First-principles data

## antipolar orthorhombic Pbca HfO2 with a calcium cation fraction of 3.12% and a compensating oxygen-vacancy concentration of 1.56% of O sites, in-plane lattice fixed to the polar phase's (111) plane at 0% biaxial strain, most stable orientation of this phase, one Hf31CaO63 special quasirandom structure
r²SCAN+rVV10 results
effective coordination number of Ca: 6.0
mean bond length around Ca: 2.302 Å
effective coordination number of Hf: 6.7
mean bond length around Hf: 2.132 Å
effective coordination number of O: 3.4
mean bond length around O: 2.133 Å